crystal, space group, system, theory, remark, result
BeCd3S2Te2, R3m, -, SG4, without LO-TO splitting, top zone-centre optical mode 580 cm-1
Ba3SSe2, P-3m1, +2% (11-20) biaxial strain, PBEsol0, -, computed lowest direct bandgap 3.641 eV